Compound & Case & Method & Remark & Result \\
\hline
amorphous HfO2 between Pt(111) electrodes & Hf atom (bonded to 5 O at 2.03 to 2.12 Å and 2 Pt at 2.95 to 3.15 Å; 4.2 Å from the defect's centre; 2.7 Å into the amorphous HfO2 from the electrode's outer plane) at H on O's site (1.9 Å into the amorphous HfO2 from the electrode's outer plane) in a stack & r2SCAN ΔSCF & atoms' shifts narrowly missed their lab check; one small model of the interface; the stack has a lower, rebuilt form; includes a wider rearrangement of the stack; atoms move off their sites; the oxide's binding energies are probably too high & Hf 4f BE shift vs. HfF$_{4}$(g) (solid from E$_{F}$, gas from E$_{vac}$) -9.64 eV \\
product complex of the gas-phase abstraction Ir(Me-amd)(CO)2 + NH2 → Ir(CH3NC(CH3)NCH2)(CO)2 + NH3 & doublet; Me-amd: N,N'-dimethylacetamidinate & ωB97X-D3(BJ) & - & r_C–H (bond cleaved in the reaction) 2.54 Å; MBO of the C–H bond that breaks in the reaction 0.00; N–H separation for the bond created by the reaction 1.02 Å; N-H MBO (bond formed on reaction) 0.96 \\